DFT results

Formula	Symmetry	Theory	Formation energy from the elements [eV/atom]
V₃Mo₃B₄	Amm2	DFT (r2SCAN)	-0.7
Th(HSO₄)₂(SO₄)	P1̄	DFT (r2SCAN)	-1.9